Computed values

A neutral Zn-on-In antisite in Mg5ZnIn2 (space group C2/m) (32-atom cell, from the pure elements) was studied in HSE06 hybrid DFT (remark: doubtful: it includes the strain energy of another functional's geometry), where its E_form equals 0.1 eV.

Within r²SCAN+rVV10, a Ti_W[0] center in TiWB₂ (space group Amm2) (28-atom cell, from the pure elements) (remark: doubtful: it includes the strain energy of another functional's geometry) is found to have an E_form of -0.7 eV.

Within DFT (PBEsol), a Vac_Cu[0] center (site 1 of 3) in Cu₅Ge (space group C2/m) (36-atom cell, Cu-rich) is found to have an E_form of 1.0 eV.

A neutral In vacancy (site 1 of 2) in ZrIn3 (space group I4/mmm) (36-atom cell, In-rich) was studied in HSE06 hybrid DFT (remark: doubtful: it includes the strain energy of another functional's geometry), where its E_form equals 2.0 eV.